Calculated properties

PBE0-D3(BJ) run on gas-phase reaction COF2 → CF2 + O finished: C-O distance to the leaving ligand in the reactant = 1.169 Å, total Wiberg-Mayer bond order to the leaving ligand = 1.90, relaxed force constant of the bond that breaks = 1536 N/m, Bader charge on the leaving ligand in the reactant = -1.17 e, electronic dissociation energy to unrelaxed fragments = 689 kJ/mol